Calculated properties

Within HISS, complex of one oxygen vacancy and 2 hydrogen atoms near the a-Al₂O₃/a-InGa₃Zn₂O₈ interface (5.2 Å into the amorphous Al2O3 from interface 1) (remark: one site in one model; shallow levels aren't counted; the passivant doesn't stay bonded at the defect) is found to have a stable charge state at the a-InGa₃Zn₂O₈ VBM of 4 e and a stable charge q with the Fermi energy at the amorphous InGa₃Zn₂O₈ conduction-band edge of 2 e.